First-principles data

orthorhombic NaBF4 was studied in PBE+D3(BJ) (remark: doubtful), where its harmonic average of the effective mass of holes over crystal directions equals 6.203 m_e. Within PBEsol, SrBaSb4O12 [P2/m, #10] (remark: doubtful) is found to have a harmonic average of the effective mass of holes over crystal directions of 4.572 m_e.